Computed values

InCu5Ga2 (space group I4/mmm) by HISS (remark: doubtful: it includes the strain energy of another functional's geometry) -> ΔE_mix vs. Pm-3m In3Ga and Pm-3m Cu3Ga 47.24 meV per atom
In2CuGa (space group P4/mmm) by PET-OMAD-S (machine-learned potential) (remark: doubtful: the cell and its end members may not have kept one structure) -> ΔE_mix vs. Pm-3m In3Ga and Pm-3m Cu3Ga 183.9 meV per atom